DFT results

When the reaction Hf(MeCp)2Me(OMe) → Hf(MeCp)2(OMe)* + Me* (Hf(MeCp)2Me(OMe) = methoxo(methyl)bis(methylcyclopentadienyl)hafnium) at a full inhibitor layer of 3-hexyne (bound by hexyne → C6H9* + ½ H2; 3.2 per nm²), less one molecule per cell, on bare Ru(0001) (1.57 nm² cell, gas at 10 Pa) is calculated with transition-state theory on rev-vdW-DF2//r2SCAN+rVV10 (remark: not checked against measurements; an unconfirmed saddle; with estimated vibrations), the log10 of the rate constant from the adsorbed state in s⁻¹ at 250 °C is -5.1.
When the reaction [CH3O3S]* + HfCp(NMe2)3 → NMe2* + [CH3O3S]Hf(C5H5)(NMe2)2 (HfCp(NMe2)3 = (cyclopentadienyl)tris(dimethylamido)hafnium) at a full inhibitor layer of methanesulfonic acid (bound by MeSO3H + NH2* → CH3SO3* + NH3; 3.4 per nm²), less one molecule per cell, on a-Si3N4 surface bearing 4.3 NH2 groups and 4.3 NH groups per nm² (1.16 nm² cell, gas at 10 Pa) is calculated with transition-state theory on optB88-vdW//r2SCAN+rVV10 (remark: not checked against measurements; a higher saddle may lie on the way; an unconfirmed saddle; its edge-sharing tetrahedra may be unusually reactive; one patch of a glass that a learned potential made; the slab has a lower form; with estimated vibrations), the log10 of the rate constant from the adsorbed state in s⁻¹ at 250 °C is -20.6.
When the reaction O-[C3H9Si]* + SiH2(NEt2)2 → O-SiH2(NEt2)* + [C3H9Si]NEt2 (SiH2(NEt2)2 = bis(diethylamino)silane) at a full inhibitor layer of (dimethylamino)trimethylsilane (bound by SiMe3(NMe2) + H* → SiC3H9* + C2H7N; 2.8 per nm²), less one molecule per cell, on a-SiO2 with a surface OH coverage of 4.1 per nm² (1.45 nm² cell, gas at 10 Pa) is calculated with transition-state theory on HSE06-D3(BJ)//r2SCAN+rVV10 (remark: not checked against measurements; from a constrained structure, not a true saddle; one patch of a glass that a learned potential made; the slab has a lower form; with estimated vibrations), the log10 of the rate constant from the adsorbed state in s⁻¹ at 250 °C is -10.2.
When the reaction ethanedithiol → C2H5S2* + H* (by S-H scission; ethanedithiol = 1,2-ethanedithiol) on a-HfO2 with a surface OH coverage of 6.7 per nm² (1.19 nm² cell, gas at 10 Pa) is calculated with transition-state theory on HSE06-D3(BJ)//r2SCAN+rVV10 (remark: r2SCAN+rVV10 missed its lab check on sticking probabilities; one patch of a glass that a learned potential made; with estimated vibrations), the log10 of the rate constant from the adsorbed state in s⁻¹ at 250 °C is 9.6.
When the reaction O-H* + Ru(EtCp)2 → O-Ru(EtCp)* + EtCpH (Ru(EtCp)2 = bis(ethylcyclopentadienyl)ruthenium) at a full inhibitor layer of acetic acid (bound by AcOH + OH* → C2H3O2* + H2O; 5.4 per nm²) on amorphous Al2O3 with 7.2 OH per nm² (1.11 nm² cell, gas at 10 Pa) is calculated with transition-state theory on optB88-vdW//r2SCAN+rVV10 (remark: not checked against measurements; crowded by its periodic images; from a constrained structure, not a true saddle; one patch of a glass that a learned potential made; the reference layer relaxed to a lower form; the slab has a lower form; with estimated vibrations), the log10 of the rate constant from the adsorbed state in s⁻¹ at 250 °C is -45.9.
When the reaction Ru(tmm)(CO)3 → C7H5O3Ru* + H* (by C-H scission; Ru(tmm)(CO)3 = tricarbonyl(trimethylenemethane)ruthenium) at a full inhibitor layer of butanal (bound by butanal → C4H7O* + ½ H2; 4.0 per nm²), less one molecule per cell, on clean W(110) surface (1.48 nm² cell, gas at 10 Pa) is calculated with transition-state theory on rev-vdW-DF2//r2SCAN+rVV10 (remark: not checked against measurements; from a constrained structure, not a true saddle; the inhibitors move aside, over an unknown barrier; the top may be a constrained point on the way into the layer; with estimated vibrations), the log10 of the rate constant from the adsorbed state in s⁻¹ at 250 °C is 0.2.